HfTiS2Se2, 2D sheet, ε_biax = -0.8% in plane by r2SCAN -> electron affinity (EA) 5.5 eV
HfTiN2 (space group P4/mmm), (001)-plane biaxial strain: +1% by PET-OMAD-S (machine-learned potential) -> lowest Γ-point phonon frequency excluding acoustic modes (imaginary reported as negative) 203.6 cm⁻¹
Ge3SiO8 (space group R-3), +1.2% biaxial strain in the (0001) plane by PBEsol -> cell length a 6.601 angstrom, unit-cell edge length c 8.112 angstrom, density 6.085 g cm⁻³, mean nearest-neighbour (NN) spacing 1.865 angstrom, shortest bond length from Ge to its first coordination sphere 1.910 angstrom, largest Ge–ligand distance in the first coordination shell 1.970 angstrom
HgMg2SeTe2 (space group P3m1), (0001)-plane biaxial strain: -1.2% by PET-OMAD-S+D3(BJ) (machine-learned potential) -> cell volume per atom 30 Å³ per atom